Computed values

Formula, Space group, System, Method, Result
hexagonal NiP2Zr2, "P63/mmc, no. 194", "(10-10) surface, 6.5 Å film", HSE06 hybrid DFT, theoretical band gap 0.00 eV
rhombohedral CaI2, "R-3m, no. 166", "ultrathin sheet, 1 layer", HSE06+D3, electron affinity 2.37 eV